Computed values

Crystal, Case, Theory, Remark, Reduction of the lattice thermal conductivity at 300 K [%], Added thermal resistivity at 300 K [m K/kW]
3C-SiC, "H substitutional on C, neutral, off-center H, 1 unpaired electron, defect concentration 1×10²⁰ cm⁻³", r²SCAN + T-matrix and Boltzmann transport, this method missed its lab check; leaves out scattering by the defect's spin or reorientation; may not be converged in the phonon mesh, 63, 3.3